Simulation summary

Formula	Case	Method	Remark	Result
biaxially strained H-covered Si(001)-(2×1), ε = −1.5%	reaction Ge2H6(g) + H* → GeH3* + GeH4(g) (exchange with a surface group; the molecule's Ge atom gives one of its own H atoms to the leaving group, and takes the surface's) at a surface Si atom, 2.29 nm² cell	HSE06-D3(BJ)//r2SCAN+rVV10	not checked against measurements	surface reaction barrier from the adsorbed reactant, E_act 1.86 eV; ΔETS with reactants at infinite separation as reference 1.34 eV; reverse activation energy from the adsorbed products 1.82 eV; overall energy barrier including desorption (largest rise from any state to a later one) 1.86 eV
Mo(110) surface covered by half a monolayer of oxygen on triply coordinated sites in a (2×1) pattern	reaction Ru(dmbd)(CO)3 → C9H9O3Ru* + H* (by C-H scission, on the surface's metal atoms; Ru(dmbd)(CO)3 = tricarbonyl(2,3-dimethylbutadiene)ruthenium), 1.12 nm² cell	rev-vdW-DF2//r2SCAN+rVV10	r2SCAN+rVV10 missed its lab check on barriers; includes a rearrangement of the surface	ETS − EIS, with the adsorbed state as initial state (IS) 1.86 eV
otherwise H-terminated Si(001)-(2×1)	reaction AsH2C(CH3)3(g) → AsHC(CH3)3* + H* (dissociative adsorption) at the two atoms of one dimer (bare Ge and bare Ge), 2.36 nm² cell	ωB97M-V//r2SCAN+rVV10	r2SCAN+rVV10 missed its lab check on barriers	surface reaction barrier from the adsorbed reactant, E_act 0.95 eV; ΔETS with reactants at infinite separation as reference -0.39 eV; reverse barrier 1.92 eV
hydroxylated monoclinic HfO2(001), with 7.6 bridging OH per nm²	reaction O-H* + AlMe2Cl → O-AlMeCl* + CH4 (first ligand exchange), 1.06 nm² cell	r2SCAN+rVV10	this method missed its lab check on barriers	surface reaction barrier from the adsorbed reactant, E_act 0.42 eV; ΔETS with reactants at infinite separation as reference -1.86 eV; reverse activation energy from the adsorbed products 2.32 eV
a-SiO₂ (4.1 OH/nm²)	reaction O-H* + SiH(NMe2)3 → O-Si(NMe2)3* + H2 (first ligand exchange), 1.45 nm² cell	RPBE//r2SCAN+rVV10	r2SCAN+rVV10 missed its lab check on barriers; one patch of a glass that a learned potential made	E(TS) − E(adsorbed reactants) 1.81 eV; saddle-point energy relative to the reactant asymptote 1.98 eV; reverse activation energy relative to the adsorbed products 1.99 eV
step-and-terrace 4H-SiC(0001̄) surface, H-covered, with a step height of one bilayer	reaction SiH4(g) + H* → SiH3* + H2(g) (exchange with a surface group; the molecule's Si atom gives one of its own H atoms to the leaving group, and takes the surface's) at a surface Si atom at a step's edge, 2.62 nm² cell	HSE06-D3(BJ)//r2SCAN+rVV10	not checked against measurements	surface reaction barrier from the adsorbed reactant, E_act 2.36 eV; ΔETS with reactants at infinite separation as reference 2.06 eV; reverse activation energy from the adsorbed products 2.02 eV; overall energy barrier including desorption (largest rise from any state to a later one) 2.36 eV
non-crystalline SrTiO₃	reaction Ti-O + H2O → Ti-OH + H-O of one molecule with one Ti-O bond, at one 1.8 Å bond picked for a low transition state, with the attacked Ti bonded to 5 O, and the leaving O to 1 Ti and 3 Sr at angles of 100°, 100° and 106° to the bond	r2SCAN+rVV10	barely checked against measurements; a learned potential made the glass; other bonds change too; probably about 0.2 eV too low, to judge by coupled cluster on molecules; the search is unsure in glasses with a metal; includes the molecule's move from another atom, where it may react more easily; the attacked bond doesn't fully break; a higher saddle may lie on the way	barrier to reaction from the molecule's energetically most favourable state beside the bond 0.29 eV
amorphous Si3N4 with 4.3 NH2 and 4.3 NH per nm²	reaction N-H* + HfCp(OMe)3 → N-Hf(C5H5)(OMe)2* + MeOH (HfCp(OMe)3 = (cyclopentadienyl)trimethoxohafnium), 1.16 nm² cell	optB88-vdW//r2SCAN+rVV10	r2SCAN+rVV10 missed its lab check on barriers; its edge-sharing tetrahedra may be unusually reactive; one patch of a glass that a learned potential made; the slab has a lower form	ETS − EIS, with the adsorbed state as initial state (IS) 0.69 eV; ΔE‡ relative to the separated reactants -0.62 eV